DFT results

Q: What does GGA-PBEsol give for tetragonal AlNa4Ge (space group P4/nmm)?
A: The magnetic moment is 0.00 μB/atom.

Q: What does r²SCAN give for tetragonal NiLa3N3 (space group P4/mmm)?
A: The magnetic moment is 0.00 μB/atom.